compound, space group, system, method, remark, result
Ru2 Si2 Y1, "I4/mmm, tetragonal", "(100) face, 8.3 Å thick layer", PBE, doubtful: it includes the strain energy of another functional's geometry, surface energy 2.2 J/m²
Al2 Au1 Cu1, "P2₁/m, monoclinic", -, PBEsol, -, formation energy from the elements -0.3 eV per atom
Ru3Pt, Pm-3m, "(111) surface, 8.8 Å film", PBEsol, -, avg. NN distance r_NN 2.604 Å; distance between the top and bottom atomic planes of the slab 6.551 Å; shortest interatomic contact 2.586 Å
zinc-blende GaSb, F-43m, -, PET-MAD-S 1.6 (machine-learned potential), -, V/N 29 Å3/atom
WMoC, P3m1, "(11-20) surface, 7.6 Å film", PBEsol, -, surface energy 3.5 J/m²
pyrite-type rhodium ditelluride, -, -, PBEsol, -, D(E) averaged from about 0.4 eV below to about 0.4 eV above E_F 0.632 states/eV per atom
hafnium indium carbide MAX phase, -, "substitutional Si on the C site (Si_C), substitution level 1/8", LDA, -, substitution energy 3.1 eV
Co1 Fe6 Ni2 Pd2 Pt1, "Cm, monoclinic", -, r²SCAN, -, D(E) averaged from about 0.4 eV below to about 0.4 eV above E_F 0.657 states/eV per atom; spin polarisation near the Fermi level -61.94 %; max. atomic spin moment m_s 3.098 μB
pyrite-type platinum diphosphide, -, "neutral Pt vacancy (V_Pt), calculated in a cell of 24 atoms", PBEsol, -, mean radial displacement of the defect's first coordination shell (positive outward) -0.093 Å; maximum atomic displacement in the host lattice 0.098 Å
Mo1 Se1 Te1, "P6₃mc, hexagonal", "2D sheet, 1-layer-thick film", rev-vdW-DF2, -, formation energy from the elements -0.4 eV per atom
Nb, -, "(001) film, about 12 Å thick, with Ti for the outermost Nb", PBEsol, -, D(E) averaged from about 0.2 eV below to about 0.2 eV above E_F 1.303 states/eV per atom
ordered Hf₀.₅Ti₀.₅O₂, "I4̄m2, tetragonal", "(100) face, 7.8 Å thick layer", HSE06, -, ionization potential (IP) 7.9 eV